DFT results

VPt (space group Pm-3m) was studied in OFR2 (remark: doubtful), where its avg. Fermi velocity v_F equals 3.092 10⁵ m/s and its spin polarisation of the electronic states near the Fermi level equals 53.63 %. InAl4N5 (space group I-4m2) was studied in GGA-PBEsol (remark: without LO-TO splitting), where its ω_max(Γ) equals 800 cm⁻¹. Within HISS, ScInY₂N₄ (space group C2/m, monoclinic) is found to have an elastic-constant Debye temperature T_D of 617.3 K. Within r²SCAN, YLu₃S₈ (space group P1, triclinic) (with the lattice vectors of YSc₃S₈) is found to have a lowest ω_opt(Γ) (< 0 if imaginary) of 64.47 cm⁻¹, a mean electronic dielectric constant ε_∞ of 6.752 and a directionally averaged long-wavelength refractive index of 2.598. Al₃N₂P (space group I-4m2, tetragonal) was studied in GGA-PBEsol, where its cell volume per atom equals 13.2 Å³ per atom. TiRhCu (space group C2/c, monoclinic) was studied in GGA-PBEsol, where its density of states within about 0.2 eV of the Fermi energy equals 0.496 states/eV per atom. Within GGA-PBEsol, HfGe (space group Cmcm, orthorhombic) (remark: doubtful) is found to have an avg. Fermi velocity v_F of 4.671 10⁵ m/s. Sn3SiGe4 (space group Cm) (at 1 GPa) was studied in HSE06, where its theoretical energy gap equals 0.00 eV. BaGa₂S₂Se₂ (space group Cccm, orthorhombic) was studied in GGA-PBEsol, where its total (electronic + ionic) dielectric constant equals 9.6. Within PET-OMAD-S (machine-learned potential), SnSi₅Ge₄ (space group Imm2, orthorhombic) is found to have a Voigt–Reuss–Hill shear modulus of 42.59 GPa, a polycrystalline Young's modulus (Hill) of 106.7 GPa, a highest phonon frequency at q = 0 for the cell used in the calculation of 395.5 cm⁻¹, a mixing enthalpy with respect to Imm2 SnGe₉ and Imm2 SnSi₉ of 16.68 meV atom⁻¹, a Voigt-Reuss-Hill Poisson ratio ν_VRH of 0.252 and an empirical Vickers hardness estimate of 6.431 GPa. Within HSE06, RuIrCuAl₃ (space group P2/m, monoclinic) is found to have a density of states within about 0.2 eV of the Fermi energy of 0.284 states/eV per atom. Within LDA, Zn₃InAlS₆ (space group R3m, rhombohedral) is found to have a cell volume per atom of 19.4 Å³ per atom. Within PBEsol+DMFT, naquite (iron monosilicide) (under biaxial strain of +1% in the (001) plane) is found to have a maximum long-time d-shell magnetic moment in the paramagnetic phase of 0.314 Bohr magnetons and a maximum equal-time d-shell moment of 1.634 Bohr magnetons. Within HSE06, scheelite strontium tungstate (space group I4₁/a, tetragonal) (uniaxial strain ∥ [110]: -1.5%) is found to have a theoretical energy gap of 6.05 eV. Sr₂CdO₃ (space group Imm2, orthorhombic) (under biaxial strain of +1.6% in the (001) plane) was studied in HSE06, where its theoretical min. direct gap equals 3.070 eV, its ΔE vs. the undeformed cell equals 4.755 meV atom⁻¹ and its avg. in-plane stress (+ = tension) equals 2.936 GPa. MoW₂ (space group Cmme, orthorhombic) was studied in GGA-PBEsol, where its electron-phonon mass enhancement parameter λ equals 0.329 and its 300 K electron mean free path equals 14.34 nm.